Simulation summary

CCSD(T)//ωB97X-D3(BJ) predicts that the gas-phase dissociation SnCl(OMe) → Sn(OMe) + Cl (remark: not checked against measurements) has a bond dissociation energy at 0 K of 4.16 eV.
LC-ωPBE-D3(BJ)/SMD//B3LYP-D4 predicts that the wet-etch step in which aqueous HF2⁻ breaks the B-N bond of the SiBN cluster model B(OH)2-NHSiH3 (associative attack at 1 molar etchant, with 3 more water molecules included explicitly) (remark: this method missed its lab check) has a Gibbs energy of the product complex relative to the separated reactants (25 °C) of 15.3 kJ/mol.
HSE06-D3(BJ)//r2SCAN+rVV10 predicts that the reaction Hf* + 4 F* + 2 SiBr4(g) → HfF2Br2(g) + 2 SiFBr3(g) at the added Hf atom (originally bonded to 6 F) on HfF4(100) surface with one added formula unit of HfF4 (1.52 nm² slab cell) (remark: r2SCAN+rVV10 missed its lab check on which materials etch) has an overall reaction energy per atom removed of 1.10 eV.
r2SCAN+rVV10 gives a C atom (in C4H11OSi; bonded to 3 H and Si) of reacted SiMe3(OEt) (split into C4H11OSi (on Ru) and CH3 (on Ru)) on bare Ru(0001) (coverage 0.99 per nm²) (remark: other products may be lower) a shortest bond length C-H of 1.09 Å, a longest bond length C-H of 1.10 Å, a bond length C-Si of 1.88 Å and a height above the adsorbate-free surface's top heavy atom of 3.2 Å.